First-principles data

Crystal	Symmetry	Theory	Result
rhombohedral AlB3N3P	R3m, rhombohedral	GFN1-xTB (tight binding)	theoretical band gap 0.70 eV
monoclinic AsSe2	C2/m, monoclinic	HSE06+D3(BJ)	theoretical smallest direct gap 1.429 eV